| Compound | Symmetry | Case | Theory | Remark | Result |
|---|---|---|---|---|---|
| MoP | P-6m2 | Na diffusing by the vacancy mechanism, substitutional on the Mo site, paired with V_Mo | optB86b-vdW on r²SCAN geometries | not checked against measurements; a structure wasn't relaxed in its final electronic state; activation energies built on it missed their lab check | migration energy in the (001) plane 3.88 eV; upper-bound activation energy for migration in three dimensions 5.40 eV; highest transition-state energy among the impurity hops, referenced to the ground-state impurity–vacancy complex 0.84 eV |
| hexagonal La2O3 | P-3m1 | Au migration by the interstitial mechanism, path: the lowest for long-range travel within one plane, charge +1 | PBEsol | not checked against measurements | migration barrier 0.28 eV |
| diffusion of the pair of substitutional Co and a vacancy on Si sites along the (131) twin boundary in C54 TiSi2 | - | with a the shortest axis and c the longest | r2SCAN | not checked against measurements | migration energy along [10-1] 1.68 eV; activation energy for in-plane migration normal to [10-1] 1.68 eV; migration barrier along the easiest direction, referenced to bulk 0.87 eV; migration barrier in the easiest direction minus the bulk's, plus the segregation energy -1.28 eV |
| MoSi2 | I4/mmm | Be diffusing by the vacancy mechanism, substitutional on the Si site, paired with V_Si | PBEsol on r²SCAN geometries | not checked against measurements; activation energies built on it missed their lab check | migration energy in the (001) plane 0.55 eV; upper-bound activation energy for migration in three dimensions 1.54 eV; highest transition-state energy among the impurity hops, referenced to the ground-state impurity–vacancy complex 0.55 eV |